Calculated properties

BEEF-vdW gives orthorhombic Pd₂PtNi₅ [Cmmm] a mean density of states in a window of roughly ±0.2 eV centred on E_F of 1.580 states/eV per atom, a spin polarisation near the Fermi level of -76.20 % and a largest on-site spin moment of 0.771 μ_B.

HSE06+D3(BJ) gives Mo2NbSnS8 [Amm2] (-2.4% uniaxial strain along [001], other dimensions held) a calculated band gap of 0.00 eV.

EAM (force field) predicts that orthorhombic Ti₆MoCu [Pmmm] (remark: doubtful: it relaxed to a cell whose proportions differ from the given one's by over 8%) has a bulk modulus K of 123 GPa.

DFT-r2SCAN predicts that monoclinic C₇H₅BrO₂ [P2₁] (remark: doubtful: it includes the strain energy of another functional's geometry) has an E_f of -0.25 eV/atom.

DFT-HSE06 predicts that BeCdSnO4 [I-4] has a calculated band gap of 3.26 eV.

PET-OMat-S (machine-learned potential) predicts that cubic AuCuSb [F4̄3m] has a C11 of 75.20 GPa, a C12 of 88.92 GPa and a C44 of -6.95 GPa.

HSE12s predicts that monoclinic Hf₂Zr₂Se₇Te [Cm] (+2% [001] uniaxial strain) has a calculated band gap of 0.35 eV.

DFT-r2SCAN predicts that orthorhombic ScGa₂InN₄ [Pmm2] has an E_f of -0.77 eV/atom.

PBEsol+DMFT gives orthorhombic Fe₅MnPt₆ [Immm] (remark: not the ground state) a largest long-lived d-shell local moment in the paramagnetic state of 3.691 μ_B and a largest instantaneous d-shell magnetic moment of 3.839 μ_B.

LDA+U gives rhombohedral Ba₂SrTa₂O₈ [R3̄m] a calculated band gap of 4.15 eV.

MACE-MPA-0+D3(BJ) (machine-learned potential) predicts that tetragonal AgGa₄AlSe₈ [P4̄2m] has an E_f of -0.59 eV/atom.

DFT-r2SCAN predicts that rhombohedral Sc₄AgNi₂Cd [R3̄m] (same cell size and shape as Sc₄AgNi₂Zn) has a bulk modulus K of 118 GPa.

r2SCAN+D3(BJ) gives rhombohedral Te₂Se [R3m] ((0001) biaxial strain, ε = +1.2%) an E_strain of 2.048 meV atom⁻¹ and a direction-averaged in-plane stress σ_ip (positive for tension) of 0.890 GPa.

DFT-PBEsol predicts that VCo3 [Pm-3m] (+3% biaxial strain in the (111) plane) has a mean density of states in a window of roughly ±0.2 eV centred on E_F of 0.965 states/eV per atom, a Fermi-surface average of v_F of 2.528 10⁵ m/s, an E_strain of 33.80 meV atom⁻¹ and a direction-averaged in-plane stress σ_ip (positive for tension) of 16.29 GPa.

HISS gives tetragonal Ta₅Co₄Mo [P4/mmm] a minimum optical phonon frequency ω_min at the Γ point (imaginary modes negative) of 34.68 1/cm.

DFT-PBEsol gives Ti₂InN MAX phase a mean density of states in a window of roughly ±0.2 eV centred on E_F of 0.564 states/eV per atom.